C substituting for N (site 1 of 3) in Al5BN3As3 (P3m1) (1 in 12) was studied in r²SCAN+rVV10 (remark: doubtful), where its energy of substitution equals 1.2 eV.

A substitutional Pt impurity at the Ag site in Ag3Pd (P6_3/mmc, No. 194) (on 1 of 18 sublattice sites) was studied in LDA (remark: doubtful: it includes the strain energy of another functional's geometry), where its energy of substitution equals 0.2 eV.

A substitutional Li impurity at the Ta site in perovskite TaKO3 (on 1 of 8 sublattice sites) was studied in LDA (remark: doubtful: it includes the strain energy of another functional's geometry), where its energy of substitution equals 13.1 eV.

Within r²SCAN+SOC, a substitutional Sn impurity at the Ge site in NiZr4Ge (I422, No. 97) (on 1 of 4 sublattice sites) (remark: doubtful: it includes the strain energy of another functional's geometry) is found to have an energy of substitution of 1.2 eV.

Within r2SCAN, a substitutional Hg impurity at the Zn site in ZnPt6Sc (P4/mmm, No. 123) (on 1 of 4 sublattice sites) is found to have an energy of substitution of 1.6 eV.

A substitutional I impurity at the Te site (next to 3 Mo) in ordered W0.5Mo0.5Te2 (P-6m2, No. 187) (on 1 of 16 sublattice sites) was studied in LDA (remark: doubtful: it includes the strain energy of another functional's geometry), where its energy of substitution equals 0.6 eV.

Within r²SCAN+SOC, a substitutional Ga impurity at the Si site in Rh2Si (Pnma, No. 62) (on 1 of 8 sublattice sites) (remark: doubtful: it includes the strain energy of another functional's geometry) is found to have an energy of substitution of 0.8 eV.

Within PET-OMat-S+D3(BJ) (machine-learned potential), a substitutional S impurity at the Br site (4-fold site) in ordered Cs0.4Li0.6Br (C2/m, No. 12) (on 1 of 15 sublattice sites) is found to have an energy of substitution of 2.7 eV.